Simulation summary

PBE+D3(BJ) predicts that ordered Hf0.75Zr0.25S2 (space group #12) (+1.6% uniaxial strain along [001]) has a length of lattice vector a of 13.13 angstrom, a b-axis length of 3.605 angstrom, a lattice parameter c of 12.71 angstrom, a theoretical density of 5.585 g/cm^3, a mean nearest-neighbour distance of 2.545 angstrom and a shortest S nearest-neighbour distance of 2.542 angstrom.
GGA-PBE predicts that ordered W0.8Mo0.2N (space group #8) (+2% uniaxial strain along [100]) has a length of lattice vector a of 12.86 angstrom, a b-axis length of 2.861 angstrom, a lattice parameter c of 5.703 angstrom, a theoretical density of 14.36 g/cm^3, a mean nearest-neighbour distance of 2.172 angstrom and a shortest W nearest-neighbour distance of 2.143 angstrom.
r2SCAN meta-GGA predicts that W2MoGeSi5 (space group Cm) (+1% biaxial strain in the (100) plane) has a length of lattice vector a of 12.02 angstrom, a b-axis length of 4.615 angstrom, a lattice parameter c of 4.595 angstrom, a theoretical density of 8.971 g/cm^3, a mean nearest-neighbour distance of 2.591 angstrom and a shortest Mo nearest-neighbour distance of 2.583 angstrom.
GGA-PBEsol gives ordered CsGeBr1.5I1.5 (space group #8) (-1.2% biaxial strain in the (001) plane) a length of lattice vector a of 8.035 angstrom, a b-axis length of 7.986 angstrom, a lattice parameter c of 11.45 angstrom, a theoretical density of 4.662 g/cm^3, a mean nearest-neighbour distance of 2.921 angstrom and a shortest I nearest-neighbour distance of 2.799 angstrom.